A Rh dopant on a Ba site in tetragonal perovskite BTO was studied in G0W0@r2SCAN + r2SCAN relaxation energies (remark: the perfect host is probably unstable at 0 K; less sure for a partly filled d or f shell; the host's gap is unsure; a doubtful quasiparticle; not converged with the cell's size; not checked against measurements), where its (+1/+2) level relative to the valence band maximum equals 0.57 eV and its acceptor ionization energy (−1/0) equals 2.44 eV.
[Ce(C$_2$H$_3$O$_2$)$_3$(H$_2$O)$_4$] in aqueous solution (distorted tricapped trigonal prismatic, doublet, ligand bound by 5 carboxyl O; ligand, in any protonation state: acetate) was studied in B3LYP-D4/C-PCM with no outer waters, where its highest harmonic vibrational frequency equals 3839 1/cm.
A Ga atom (bonded to 5 O at 1.83 to 2.19 Å) in amorphous gallium-zinc oxide (1:1 Ga:Zn) (defect-free, melt-quenched sample 4) was studied in LAK on r2SCAN geometries (remark: such values missed their lab check; a learned potential made the glass), where its ⁷¹Ga C_Q equals -17.5 MHz.
RP-phase Sr$_4$Hf$_3$O$_{10}$ ((001) epilayer, biaxial strain -2%, SG P21/c, ideal R-P axes, a ≤ b) was studied in PBEsol on r2SCAN+rVV10 geometries (remark: not checked against measurements; the Ruddlesden-Popper cell can't hold tilts that may lower it), where its mean Sr Born charge Z* parallel to a equals 2.39 e, its mean Born charge of strontium in the b direction equals 2.39 e, its mean strontium Born dynamical charge along c equals 2.75 e, its mean Hf Born charge Z* parallel to a equals 5.70 e, its mean Born charge of hafnium in the b direction equals 5.70 e and its mean hafnium Born dynamical charge along c equals 5.29 e.
An O atom (bonded to 1 Ga and 3 Zn; 3.62 Å from the defect) at an O vacancy holding one H (charge -1; as H on metal; the missing O was bonded to 1 In, 1 Ga and 2 Zn; nearest metals Zn at 1.6 Å, Zn at 1.8 Å, Ga at 2.2 Å, In at 2.3 Å and Zn at 2.6 Å) in non-crystalline In–Ga–Zn oxide with [In]:[Ga]:[Zn] = 1:3:6 was studied in HSE06 on r2SCAN geometries (remark: such values missed their lab check; a learned potential made the glass; it may ionize in a larger cell; metals trap two of the electrons, and in HSE06 such forms are almost never as stable as charge +1), where its ¹⁷O NMR quadrupolar coupling parameter C_Q equals 1.90 MHz.
Ca on Ga's site next to P on N's site in wurtzite GaN in P63mc (charge +1) was studied in DFT (r2SCAN) (remark: such values missed their lab check), where its initial-state N 1s BE shift vs. pristine bulk (one atom, 3.8 Å from defect center) equals 0.20 eV, its initial-state N 1s BE shift vs. pristine bulk (one atom, 5.6 Å from defect center) equals 0.72 eV and its initial-state N 1s BE shift vs. pristine bulk (one atom, 5.7 Å from defect center) equals 0.69 eV.
an N vacancy with added O near the interface of Si3N4 on the polar faces of GaN (3.9 Å into the GaN from interface 1, the Ga face, (0001), of GaN against Si3N4) was studied in hybrid DFT (HSE06) (remark: one site in one model; not checked against measurements), where its passivation reaction energy relative to O$_2$ molecules, with the Fermi level at GaN midgap (negative if exothermic) equals -5.10 eV and its passivation reaction energy (negative if exothermic) from H2O, releasing H2 (Fermi level at mid-gap of GaN) equals -2.49 eV.
A defect pair of a Ta dopant on a Zr site and a Si dopant on a Zr site in monoclinic zirconium dioxide (charge +1, C1 symmetry, local vibrational mode: the 2nd highest of 2, mainly a stretch of O-Si) was studied in DFT (r2SCAN) (remark: its lab check passed, but had no case like this), where its Δω$_{harm}$ (²⁸Si→³⁰Si at defect Si) equals -7.4 1/cm and its ¹⁶O → ¹⁸O isotope shift of the harmonic frequency for an O atom 1.65 Å from the defect Si atom equals -28.7 1/cm.
a single Sn adatom on monolayer MoTe$_2$ (unreacted with the surface) was studied in r2SCAN+rVV10 (remark: this method missed its lab check), where its atomic binding energy to the surface, referenced to the atom in vacuum (positive if bound) equals 1.20 eV.
Within TASK, interstitial O near a-SiO$_2$ on a-InGaZnO$_4$, model 2 (at a depth of 4.0 Å in amorphous InGaZnO$_4$ from interface 2, first shell of 2 In + 1 Zn for defect charge +1 and 2 In + 1 Zn for -2) (remark: one site in one model; the glass itself may hold the carrier; the defect moves or rebonds away from this site; the same calculation in HSE06 missed its lab check) is found to have a (+1/0) charge transition level above the VBM of amorphous InGaZnO$_4$ of 0.16 eV.
Within DFT (r2SCAN), a vacancy of Se next to a vacancy of Zn in zinc-blende ZnSe in F-43m (charge -2, atom: Zn with 3 Se at 2.55 to 2.61 Å and 2 Zn at 2.89 Å, 1.8 Å from the defect) is found to have a ground-state Bader charge of Zn of 0.57 e and a Δq$_{Bader}$(Zn) relative to the pristine bulk of -0.23 e.
Within DFT (PBEsol), perovskite SrZrO3 with 1 Ga for Zr and 1 Ta for Zr in 8 formula units (lowest arrangement found, stress-free, space group P-1, pseudocubic axes a ≤ b ≤ c) (remark: not checked against measurements) is found to have a length of lattice vector a of 4.049 Å, a unit-cell edge length b of 4.052 Å, a cell length c of 4.061 Å, a V$_{cell}$/Z of 66.64 Å3, an average bond angle at the anions bridging octahedra of 157.7 ° and a largest deviation of α, β or γ from 90° of 0.2 °.
Within r2SCAN+rVV10//rev-vdW-DF2, the surface reaction SiI$_3$OCH(CH$_3$)$_2$_ads → SiI$_2$OCH(CH$_3$)$_2$_ads + I_ads on Ti$_5$Si$_3$(0001), Si/Ti termination (remark: the same calculation in rev-vdW-DF2 missed its lab check; run without spin, with rev-vdW-DF2's change with spin added; the program warned about an electronic state; it probably has a faster way to split) is found to have an apparent activation energy relative to the gas-phase reactant of -3.20 eV.
A defect pair of a W dopant on a Hf site and a Ba dopant on a Hf site in m-hafnia (charge -2, spin 1, about C1 symmetry, nucleus: Hf with 7 O at 2.05 to 2.25 Å, 3.46 Å from the atom with the most spin) was studied in DD-PBE0 on HSE06 geometries (remark: hardly checked against measurements for such a metal; the isotropic part lacks core polarization), where its isotropic hyperfine coupling constant of ¹⁷⁷Hf equals 5.28 MHz and its ¹⁷⁷Hf anisotropic hyperfine parameter b (A∥ = a + 2b) equals 0.21 MHz.
The bound N–vacancy pair, with the vacancy on the Si site, in vanadium disilicide in P6$_2$22 was studied in DFT (r2SCAN) (remark: not checked against measurements), where its log₁₀(N$_{vac}$/N$_{host}$) for a trapped N fraction of 0.5 at T = 100 °C equals -20.0, its log₁₀(N$_{vac}$/N$_{host}$) for a trapped N fraction of 0.5 at T = 400 °C equals -11.4 and its log₁₀(N$_{vac}$/N$_{host}$) for a trapped N fraction of 0.5 at T = 800 °C equals -7.4.
An O atom (bonded to 3 In and 1 Ga at 2.00 to 2.21 Å) in amorphous indium-gallium oxide (2:1 In:Ga) (defect-free, melt-quenched sample 7) was studied in r2SCAN with semicore states (remark: such values missed their lab check; a learned potential made the glass), where its ¹⁷O NMR quadrupolar coupling parameter C_Q equals -2.70 MHz.
Within LAK on r2SCAN geometries, an In atom (bonded to 6 O at 2.11 to 2.43 Å) in amorphous In-Ga-Zn oxide (In:Ga:Zn = 2:3:1) (defect-free, quenched sample 8) (remark: such values missed their lab check, which had only other elements; a learned potential made the glass) is found to have an indium-115 quadrupolar coupling C_Q of -187 MHz.
Within RPBE ΔSCF on r2SCAN+rVV10 geometries, a surface Pt atom (bonded to 9 Pt, and to Cl and Hf of the adsorbate; 0.1 Å above the adsorbate-free surface's top heavy atom) beside intact adsorbed HfCl4 on bare (111)-oriented platinum surface (at a coverage of 0.94/nm²) (remark: its lab check passed, but had no case like this) is found to have a binding energy of the Pt 4f7/2 photoemission line (zero at the Fermi level, calibrated using one measured line) of 70.95 eV and a binding energy offset of the platinum 4f7/2 photoemission peak from the substrate's own peak of -0.12 eV.
Within ωB97M-V//ωB97X-D3(BJ), RhF$_6$ + In(CH$_3$)$_3$ → Rh(CH$_3$)F$_5$ + In(CH$_3$)$_2$F (gas-phase ligand exchange) (remark: not checked against measurements; DFT didn't confirm the whole path) is found to have a transition-state enthalpy at 298 K relative to the separated reactants, quartet path, step 2 of 2 of -379.0 kJ mol⁻¹.
a 6-layer stack of MoS2 in AbA BcB CaC AbA BcB CaC stacking (sites lettered from the bottom, anions in capitals) was studied in rev-vdW-DF2 (remark: not checked against measurements; this method probably binds layers somewhat too strongly), where its interlayer binding energy per van der Waals gap equals 22.67 meV Å⁻².
rutile GeO$_2$ (P42/mnm) with Cl at 1.04% of the O positions and a dopant density of 7.5 × 10²⁰ /cm³ (periodically doped with neutral impurities, r2SCAN cell parameters from before doping, excluding SOC) was studied in TASK on r2SCAN geometries (remark: not checked against measurements), where its v$_{doped}$/v$_{undoped}$ (band velocity at the Fermi surface, supercell folding corrected) equals 0.97, its retained spectral weight (unfolded band, Fermi surface) equals 96 %, its Cl contribution to the band at the Fermi level equals 1.2 % and its percentage contribution of the replaced atom to the undoped band at the Fermi level equals 0.4 %.
lone cesium atom on a free-standing one-layer GaS membrane with one missing S atom in the top face (TS for passing through the sheet) was studied in r2SCAN+rVV10, where its out-of-plane position relative to the sheet centre plane equals -0.01 Å, its Cs Bader charge equals 0.68 e, its Cs magnetic moment (Hirshfeld) equals 0.05 μB, its net spin moment equals 1 μB, its closest Cs–Ga distance equals 2.83 Å and its closest Cs–S distance equals 3.19 Å.
The band of the symmetric N-C stretch of CH3 bonded to N (one mode per cell) at the reacting site before the step NMe2* + H* → HNMe2 (earlier: HNMe2 dissociates at a bond to H) on Ir(111) with no preadsorbed species (A$_{cell}$ = 1.0 nm²) was studied in r2SCAN+rVV10 (remark: such values missed their lab check in r2SCAN+rVV10), where its harmonic frequency equals 918 1/cm and its ν̃_harm with H replaced by ²H equals 799 1/cm.
Within ωB97M-V/SMD//B3LYP-D4, Si–Si bond scission by HF$_2$⁻ in water for the silicon model cluster SiF$_3$–SiH$_2$SiH$_3$ (with 3 extra explicit water molecules and 1 M etchant, via an associative route) (remark: this method missed its lab check) is found to have a Gibbs free energy of activation ΔG‡ at 25 °C for the greatest climb from the reactants or any previously reached minimum of 52.2 kJ mol⁻¹, a log10 of the per-bond transition state theory rate in s⁻¹ at 25 °C in 1 M etchant of 3.6 and a log10 of the bimolecular Eyring rate constant per bond (L mol⁻¹ s⁻¹, 25 °C, dilute limit) of 6.6.
Within r2SCAN+rVV10, the band of the Si-H stretch of SiH bonded to three Si (4 modes per cell) at the reacting site after the step SnCl4(g) → SnCl3* + Cl* (at two bonded surface atoms (bare Si and bare Si)) on H-terminated Si(110) (apart from the reaction site) (A$_{cell}$ = 1.3 nm²) (remark: the product may have lower forms) is found to have a lowest harmonic frequency in the band of 2180 1/cm, a highest harmonic frequency in the band of 2194 1/cm, a harmonic wavenumber for polarization perpendicular to the surface of 2187 1/cm and a harmonic vibrational frequency (E ∥ surface) of 2182 1/cm.
dissociation of adsorbed Rh(hfac)(CO)$_2$ into adsorbed Rh(CF$_3$C(O)CC(CF$_3$)O)(CO)$_2$ and adsorbed H on Rh(211) carrying 5.6 preadsorbed CO per nm² (1.78 nm² cell, hfac: hexafluoroacetylacetonate) was studied in harmonic transition-state theory on RPBE//rev-vdW-DF2 (remark: may be too fast, as any rise to the separated fragments isn't counted), where its common logarithm of the reaction probability per surface collision from the gas phase at 300 °C, layer blocking not included equals -26.3.
layered hexagonal (held flat) AlN with Mg on 12.5% of the cation sites and Hf on 12.5% of the cation sites, with the dopants filling adjacent basal planes in turn (Al$_{36}$Mg$_6$Hf$_6$N$_{48}$ periodic cell, no epitaxial constraint, relaxed lattice) was studied in HSE06 on r2SCAN+rVV10 geometries (remark: this method missed its lab check), where its computed E$_{gap}$ (counting any defect levels) equals 3.9 eV.
Within hybrid DFT (HSE06), wurtzite ZnS with Cd on 41.7% of the cation sites (stress-free, one quasi-random Zn28Cd20S48 cell) (remark: this method missed its lab check) is found to have a computed E$_{gap}$ (counting any defect levels) of 2.7 eV.
Within ωB97M-V/C-PCM//B3LYP-D4 with no outer waters and a literature proton hydration energy, the aqueous equilibrium [Fe(C10H12N2O8)(H2O)]⁻ ⇌ [Fe(C10H12N2O8)(OH)]²⁻ + H⁺ (ligand, in any protonation state: ethylenediaminetetraacetate) (remark: the same calculation in ωB97M-V/SMD missed its lab check) is found to have a pK_a at 25 °C of 13.4.
Within rev-vdW-DF2, Al(CH3)2Cl adsorbed on Al-terminated Al3Ta(110) precovered with 17.2 Al per nm² (1.4 nm² cell) (remark: this method missed its lab check on clean surfaces) is found to have a ΔE$_{ads}$ (negative for stable adsorption) of -0.92 eV and a coverage-induced change in adsorption energy from the clean surface (positive if weaker) of 0.59 eV.
the second intermediate in the aqueous cleavage of the Hf-O bond of Hf(OH)3-OHf(OH)3 (a cluster model of HfO2) by oxalic acid (3 further explicit waters, etchant at 1 mol/L, a path on which the metal first binds the new group; at this point: with the bond whole and a new group other than water on the metal) was studied in ωB97M-V/SMD//B3LYP-D4, where its Wiberg bond index of the Hf–O bond to the leaving group equals 0.53.
SiMe3(NMe2) adsorbed on GaAs(110), with one OH on each top Ga and one H on each top As (intact molecule, surface coverage 0.74 nm^-2) was studied in r2SCAN+rVV10 (remark: the surface is metastable, as it has a lower form; at best metastable, as a reacted form is lower in r2SCAN+rVV10), where its surface deformation energy equals 0.07 eV, its deformation energy of the adsorbate equals 0.02 eV, its interaction energy of adsorbate and substrate frozen in their adsorbed geometries equals -0.84 eV and its nonlocal dispersion component of E$_{ads}$ equals -0.36 eV.